| Crystal | Case | Theory | Remark | Result |
|---|---|---|---|---|
| amorphous sp²-BN | one N2 molecule | r2SCAN on r2SCAN+rVV10 geometries | not checked against measurements; the glass is a bond-switching model; for the intact gas, which may also react with the glass | incorporation energy at the lowest-energy site (relative to the isolated gas species, negative if bound, median of 5 supercells) 0.00 eV |
| freestanding (010)-oriented monoclinic Hf0.5Zr0.5O2 (P21/c) thin film with a thickness of 6 cation layers | Hf and Zr in alternate planes, with 1 × (O replaced by 2 Cl) on each face per 27 Å² cell | HSE06 on r2SCAN+rVV10 geometries | this method missed its lab check; the k-mesh can miss a band edge | depth of the bulk valence band maximum below the higher of the two surface vacuum levels 9.31 eV; ionization energy from the bulk VBM at the surface with the lower vacuum level 8.84 eV |
| wurtzite GaN | S_N center | r2SCAN with HSE06 band edges | a further charge may be stable; this method missed its lab check | upper limit of the stable charge-state range 1 e; lowest stable charge state q 0.00 e |
| one N atom replacing one O atom in amorphous In-Zn oxide (In:Zn atomic ratio 1:1) | at an O site originally bonded to In at 2.08 Å, In at 2.12 Å, In at 2.15 Å | r²SCAN | a learned potential made the glass; not checked against measurements, and a related check on crystals missed; a single hole may be bound too weakly; one site in one model; may include the glass's own relaxation; includes a lasting rearrangement of the glass; the holes would rather be in the valence band | donor ionization energy (1+/0) 1.15 eV; (1+/0) thermodynamic transition level above the valence band edge -0.28 eV |
| dissociation of adsorbed MoO2 into adsorbed MoO and O on Mo(110) | - | harmonic transition-state theory on r2SCAN+rVV10//rev-vdW-DF2 | the same calculation in rev-vdW-DF2 missed its lab check on barriers; the saddle has no imaginary mode on a rigid slab; an earlier saddle may be higher | log10(k1/s⁻¹), forward step, T = 200 °C 10.8; log10(k1/s⁻¹), forward step, T = 300 °C 11.1; log10(k1/s⁻¹), forward step, T = 400 °C 11.3; log10 of the backward rate constant in site⁻¹ s⁻¹ at 300 °C and unit coverages 10.8 |
| transition state for diffusion of O into the Ru/Si-terminated CsCl-type RuSi(110) surface | the most weakly bound atom of an adsorbed layer of 5.5 O atoms/nm² (4 per cell), with the others left on the surface, between its most stable site on the surface and that 2.15 to 4.3 Å deep | rev-vdW-DF2 | the layer reconstructs the surface, and other reconstructions may be lower | maximum host-atom displacement induced by all O atoms in the cell 0.90 Å; substrate distortion energy E_dist per cell from all oxygen atoms combined 3.72 eV |
| the gas-phase reaction MoCpEt(CO)3 + NH3 → MoCp(NH2)(CO)3 + C2H6 | - | transition-state theory on CCSD(T)//PBE0-D3(BJ) | not checked against measurements; the barrier from the reactants' complex may be much higher | log10 k_eff (s⁻¹) per molecule at 100 Pa co-reactant pressure and 200 °C -22.9; log10 k_eff (s⁻¹) per molecule at 100 Pa co-reactant pressure and 300 °C -18.4; log10 k_eff (s⁻¹) per molecule at 100 Pa co-reactant pressure and 400 °C -15.2 |
| β-Ga2O3 | As_O center, on the O site with 3 Ga neighbours at a mean 1.87 Å, net spin 0 μB at charge +1 and 1 μB at charge 0, in a metastable form at charge 0 | HISS | one charge is never the lowest (negative U); this method missed its lab check | (1+/0) thermodynamic transition level above the valence band edge 4.36 eV; donor ionization energy (1+/0) 1.03 eV |